Within r2SCAN+rVV10 with HSE06 band edges, a CaI2(0001) [P-3m1]/K2HgO2(001) [I4/mmm] heterostructure is found to have a valence offset (film less substrate) of -2.68 eV and a conduction offset (film less substrate) of -1.69 eV.